Simulation summary

Li3Sb (Fm-3m), neutral Sb vacancy, 32-atom cell by PBEsol+D3(BJ) (remark: doubtful: the moment doesn't fit the electron count, so bands are partly filled on this k-mesh) => total spin moment per cell 0.852 μ_B, largest on-site spin moment 0.011 μ_B
SnSi6C7 (R3m), point defect B(C) (site 2 of 7), 4.76% B by mBJ (remark: doubtful) => total spin moment per cell 0.120 μ_B, largest on-site spin moment 0.028 μ_B